{"formula": "ScHfNiCu", "sg": "No. 216", "xc": "r2SCAN", "volume-normalized absorption cross section of a small nanosphere in water (400–700 nm) [μm²/μm³]": 20, "volume-normalized absorption cross section of a small nanosphere in water (700–1350 nm) [μm²/μm³]": 9.8}
{"formula": "Pt7Ag4", "sg": "C2/m", "xc": "r2SCAN", "volume-normalized absorption cross section of a small nanosphere in water (400–700 nm) [μm²/μm³]": 16, "volume-normalized absorption cross section of a small nanosphere in water (700–1350 nm) [μm²/μm³]": 2.7}
{"formula": "Mg3AuAl3Si2", "sg": "No. 189", "xc": "r2SCAN", "volume-normalized absorption cross section of a small nanosphere in water (400–700 nm) [μm²/μm³]": 7.5, "volume-normalized absorption cross section of a small nanosphere in water (700–1350 nm) [μm²/μm³]": 2.1}
{"formula": "La2MgSi3", "sg": "No. 69", "xc": "r2SCAN", "volume-normalized absorption cross section of a small nanosphere in water (400–700 nm) [μm²/μm³]": 16, "volume-normalized absorption cross section of a small nanosphere in water (700–1350 nm) [μm²/μm³]": 6.7}
{"formula": "Zr2Al3C4", "sg": "No. 194", "xc": "r2SCAN", "volume-normalized absorption cross section of a small nanosphere in water (400–700 nm) [μm²/μm³]": 13, "volume-normalized absorption cross section of a small nanosphere in water (700–1350 nm) [μm²/μm³]": 11}
{"formula": "Y5IrAu4", "sg": "P4/mmm", "xc": "r2SCAN", "volume-normalized absorption cross section of a small nanosphere in water (400–700 nm) [μm²/μm³]": 28, "volume-normalized absorption cross section of a small nanosphere in water (700–1350 nm) [μm²/μm³]": 6.7}
{"formula": "Ba3BiAs", "sg": "Cmmm", "xc": "r2SCAN+rVV10", "volume-normalized absorption cross section of a small nanosphere in water (400–700 nm) [μm²/μm³]": 11, "volume-normalized absorption cross section of a small nanosphere in water (700–1350 nm) [μm²/μm³]": 2.4}
{"formula": "Sc5Ru4Ir", "sg": "No. 123", "xc": "r2SCAN", "volume-normalized absorption cross section of a small nanosphere in water (400–700 nm) [μm²/μm³]": 16, "volume-normalized absorption cross section of a small nanosphere in water (700–1350 nm) [μm²/μm³]": 8.7}
{"formula": "LaMg2Ga", "sg": "No. 63", "xc": "r2SCAN", "volume-normalized absorption cross section of a small nanosphere in water (400–700 nm) [μm²/μm³]": 15, "volume-normalized absorption cross section of a small nanosphere in water (700–1350 nm) [μm²/μm³]": 3.0}
{"formula": "Fe6CoGe", "sg": "No. 123", "xc": "r2SCAN", "volume-normalized absorption cross section of a small nanosphere in water (400–700 nm) [μm²/μm³]": 16, "volume-normalized absorption cross section of a small nanosphere in water (700–1350 nm) [μm²/μm³]": 4.9}
{"formula": "LaIrGeO", "sg": "No. 129", "xc": "r2SCAN", "volume-normalized absorption cross section of a small nanosphere in water (400–700 nm) [μm²/μm³]": 15, "volume-normalized absorption cross section of a small nanosphere in water (700–1350 nm) [μm²/μm³]": 2.8}
{"formula": "Sr6AgAu5", "sg": "Cmmm", "xc": "r2SCAN", "volume-normalized absorption cross section of a small nanosphere in water (400–700 nm) [μm²/μm³]": 37, "volume-normalized absorption cross section of a small nanosphere in water (700–1350 nm) [μm²/μm³]": 11}